compound, case, functional, remark, "combined formation (lowest) and long-range migration energy, E_f + Eb, in the +2 charge state [eV]"
V_O defect in amorphous InGaZnO4 generated with a cooling rate of 270 K/ps, "Δμ = 0 relative to ½O2, EF = CBM, sample 6 with 168 atoms", HSE06, a learned potential made the glass; not checked against measurements, 3.24